Simulation summary

Compound & Symmetry & System & Theory & Remark & Energy of formation [eV] \\
\hline
Ag6Cu5Al & Amm2 & neutral O interstitial, 36-atom cell, from the pure elements & LDA & doubtful: it includes the strain energy of another functional's geometry & -3.22 \\
Mo$_{2}$TiSi$_{2}$C$_{5}$ & P3m1 & neutral C vacancy defect (VC) (site 2 of 5), 40-atom supercell, referenced to the pure elements & PET-OMAD-S (machine-learned potential) & - & 0.67 \\
Ti2Al2Hf2C5 & R-3m & neutral Hf vacancy, 33-atom cell, from the pure elements & PBEsol & - & 7.22 \\
MgSr$_{3}$P & Pm$\bar{3}$m & neutral Mg vacancy defect (VMg), 40-atom supercell, referenced to the pure elements & r2SCAN & doubtful & 0.33 \\
Sn$_{2}$Ru$_{2}$Mg & P4/mbm & neutral Sn interstitial ($\mathrm{Sn_{i}}$), 30-atom supercell, referenced to the pure elements & PBEsol & - & 3.48 \\
In$_{2}$Cu$_{9}$Sc & C2/m & neutral Cu on the In site (CuIn), 36-atom supercell, referenced to the pure elements & HSE06 & doubtful: it includes the strain energy of another functional's geometry & 0.45 \\
VSb$_{2}$Se$_{4}$ & C2/m & neutral Sb vacancy defect ($\mathrm{Va_{Sb}}$) (site 1 of 2), 28-atom supercell, referenced to the pure elements & LDA & doubtful: it includes the strain energy of another functional's geometry & -0.16 \\
MgSc3Fe8 & R3m & neutral Fe vacancy (site 3 of 4), 36-atom cell, from the pure elements & PBEsol & - & 2.54 \\
ordered Hf$_{0.8}$Zr$_{0.2}$S$_{1.8}$Te$_{0.2}$ & P3m1 & neutral Hf vacancy defect (VHf) (site 1 of 4), 45-atom supercell, referenced to the pure elements & rVV10 & doubtful & 3.91 \\
In6P5As & Pmm2 & neutral P vacancy (site 3 of 3), 24-atom cell, from the pure elements & SOGGA & doubtful: it includes the strain energy of another functional's geometry & 2.42 \\
AlCoSi & P2$_{1}$/m & neutral Co on the Si site (CoSi), 36-atom supercell, referenced to the pure elements & PET-OMat-S (machine-learned potential) & - & 1.08 \\
CoSrSi & P4/nmm & neutral Si on the Co site (SiCo), 24-atom supercell, referenced to the pure elements & HSE06 & doubtful: it includes the strain energy of another functional's geometry & 0.91 \\